C12H24Cl2CuMn2N4O8 (P-1) by r²SCAN+rVV10 → highest phonon frequency ω_max 3433 cm^-1, highest Γ-point LO phonon wavenumber 3433 cm^-1, mean phonon frequency 1116 cm^-1, Debye temperature from the mean lattice vibrational frequency 2142 K, largest gap in the phonon spectrum 1332 cm^-1, E_ZPE 207.6 meV atom⁻¹
trigonal SnMnBaF₆ (P3, #143) by hybrid DFT (HSE06) → high-frequency dielectric constant 2.68, real part of the refractive index 1.64, linear birefringence 0.061, below-gap reflectance 0.058, electronic contribution to the polarizability 12.0 Å³ per formula unit
triclinic Ru₃Sr₂O₁₀ (P1̄, #2) by DFT (r2SCAN) (remark: has imaginary modes) → most negative phonon frequency -89 cm^-1
rhombohedral Al₁₀ZnO₁₆ (R3m, #160) by DFT (r2SCAN) → position of the strongest Raman peak 284 cm^-1, percentage contribution of the strongest mode to the total integrated Raman intensity 18, differential Raman cross section per unit volume of the strongest line 5.1 ×10⁻⁹ per cm per sr, total Raman scattering efficiency S 29 ×10⁻⁹ per cm per sr, Tr(ε_∞)/3 3.04
tetragonal BeZnO₂ (I4̄2d, #122) by DFT (r2SCAN) → single-axis rms displacement u_rms (Zn, 0 K) 0.040 Å, single-axis rms displacement u_rms (Be, 0 K) 0.058 Å, single-axis rms displacement u_rms (O, 0 K) 0.050 Å
tetragonal ordered InAs₀.₅P₀.₅ (P4̄m2, #115) by r²SCAN+rVV10 and r²SCAN → C11 114 GPa, C12 30.1 GPa, C13 52.1 GPa, C33 91.8 GPa, C44 41.5 GPa, C66 20.1 GPa
orthorhombic SnZnAsP (I2₁2₁2₁, #24), temp. 300 K by DFT (r2SCAN) → 50% quantile of the κ_L-weighted phonon frequency distribution for a 100 nm grain size 61 cm^-1, 90% quantile of the κ_L-weighted phonon frequency distribution for a 100 nm grain size 119 cm^-1
calcium metagermanate wollastonite (P1̄, #2), valence-band holes by r²SCAN with spin–orbit coupling (remark: The holes are so heavy that they may hop rather than move in bands, which the calculation assumes) → S at carrier concentration 1e+18 cm⁻³ and T = 600 K 793 μV/K, S at carrier concentration 1e+19 cm⁻³ and T = 600 K 594 μV/K, S at carrier concentration 1e+20 cm⁻³ and T = 600 K 396 μV/K, S at carrier concentration 1e+21 cm⁻³ and T = 600 K 200 μV/K